Simulation summary

When W2MoB in Cmcm is calculated with r²SCAN, the W 5d electron count per atom (filled states) is 4.8, the mean energy of the filled tungsten 5d states measured from the Fermi level is -3.21 eV, the Mo 4d electron count per atom (filled states) is 5.2, the mean energy of the filled molybdenum 4d states measured from the Fermi level is -2.85 eV, the B 2p electron count per atom (filled states) is 2.6 and the mean energy of the filled boron 2p states measured from the Fermi level is -4.29 eV. When Rh6MnSiAs3 in P-6m2 is calculated with r²SCAN, the formation energy is -0.61 eV per atom.